Calculated properties

Task: estimate the GGA-PBEsol result for GaAl3As3Sb (Ima2).
Answer: volumetric mass density 4.226 g/cm3, mean NN distance 2.486 angstrom, unit-cell parameter a 8.202 angstrom, unit-cell edge length b 8.206 angstrom and unit-cell parameter c 11.61 angstrom

Q: What does GGA-PBE give for YAgZnP₂ (P3m1)?
A: The hole conductivity effective mass (directional harmonic mean) is 0.173 m_e.

Q: What does GGA-PBEsol give for Al (Fm-3m)?
A: The C44 is 33.23 GPa.
Experiment gives it a C44 of 28.5 GPa (cubic, single crystal, 298 K).

Task: estimate the GGA-PBE result for Ge₃Si₃N₈ (Imm2) (+3% (001) biaxial strain).
Answer: computed bandgap 2.0 eV

Task: estimate the GGA-PBEsol result for a nanosheet of MoNbS₄.
Answer: mean NN distance 2.409 angstrom, separation of the outermost nuclei along the surface normal 3.115 angstrom, unit-cell parameter a 3.233 angstrom, unit-cell edge length b 5.609 angstrom and ⟨d⟩ from the Nb site to its 6 NNs 2.442 angstrom

Q: What does r2SCAN meta-GGA give for W₄SeS₇ (Cm)?
A: The computed bandgap is 1.0 eV.

Q: What does GGA-PBE give for PbSi₆C₇ (R3m)?
A: The volumetric mass density is 4.731 g/cm3, the mean NN distance is 1.909 angstrom, the unit-cell parameter a is 3.181 angstrom, the unit-cell parameter c is 55.23 angstrom and the ⟨d⟩ from the Pb site to its 4 NNs is 2.179 angstrom.

Task: estimate the GGA-PBEsol result for Hf₃ZrO₈ (Pmm2) (pressurized to 4 GPa).
Answer: unit-cell parameter a 3.553 angstrom, unit-cell edge length b 7.106 angstrom, unit-cell parameter c 5.120 angstrom, volumetric mass density 9.693 g/cm3, mean NN distance 2.062 angstrom and smallest first-neighbour distance of hafnium 2.060 angstrom

Task: estimate the GGA-PBE result for HfVN₂ (P6̄m2).
Answer: N(E) within ~0.4 eV of E_F 0.492 states/eV per atom

Task: estimate the GGA-PBEsol result for gold (-0.75% (001) biaxial strain).
Answer: volumetric mass density 19.27 g/cm3, mean NN distance 2.865 angstrom, smallest first-neighbour distance of gold 2.865 angstrom, distance from gold to the furthest atom in its first coordination sphere 2.895 angstrom and strain perpendicular to the (001) plane 1.336 %
As measured, unstrained Au (ccp, Fm-3m) has a density of 19.32 g/cm³ (293 K).

Q: What does PBE0 give for Sn2GeSeTe2 (P-3m1) (+3.6% shear strain between [0001] and [1-100])?
A: The computed bandgap is 0.0 eV.

Task: estimate the rSCAN result for A15 Ti₃Ir (Pm3̄n) (remark: doubtful: it includes the strain energy of another functional's geometry).
Answer: formation energy per atom -0.6 eV/atom

Q: What does GGA-PBEsol give for Nb4C3N (Pm-3m) (on the lattice of V4C3N)?
A: The mean NN distance is 2.054 angstrom and the ⟨d⟩ from the Nb site to its 6 NNs is 2.054 angstrom.

Task: estimate the LDA (VWN) result for a nanosheet of SnIn₂Se₄.
Answer: N(E) within ~0.2 eV of E_F 0.269 states/eV per atom

Task: estimate the SevenNet-l3i5 (machine-learned potential) result for Cu₂HgSiO₄ (P3̄m1).
Answer: C44 6.34 GPa

Task: estimate the LDA (VWN) result for GeBiSb₃Te₇ (P3m1) (remark: doubtful: the gap is so narrow that the bands may be crossed or inverted).
Answer: computed bandgap 0.1 eV